First-principles data

Pb$_{3}$In$_{2}$O$_{5}$Se (P4/mmm), same cell size and shape as Ba$_{3}$In$_{2}$O$_{5}$Se by HSE → calculated band gap 0.72 eV